{"formula": "Ba3SrBi2S", "sg": "Immm", "xc": "GGA-PBEsol", "remark": "doubtful: the cell and its end members may not have kept one structure", "energy relative to the composition-weighted average of Sr4Bi2S and Ba4Bi2S in their I4/mmm forms [meV per atom]": -30.72}
{"formula": "Ba2Sr2Bi2S", "sg": "I4/mmm", "xc": "HSE", "remark": "doubtful: the cell and its end members may not have kept one structure", "energy relative to the composition-weighted average of Sr4Bi2S and Ba4Bi2S in their I4/mmm forms [meV per atom]": -77.13}